Simulation summary

| crystal | symmetry | theory | mean atomic volume [Å^3/atom] |
|---|---|---|---|
| orthorhombic Al₂InSbAs₂ | Immm | LDA | 21.1 |